- Mn5Co2Al3 [P4/mmm]: r2SCAN strain ε of the best symmetry-retaining coincidence lattice with Fe(001) 2.6 %, minimum matching area on Fe(001) within 2% lattice mismatch 131 Å², ε_misfit on Fe(001) (best simple lattice match) 2.6 %
- LiMnO2 [I41/amd]: r²SCAN+U strain ε of the best symmetry-retaining coincidence lattice with Fe(001) 2.1 %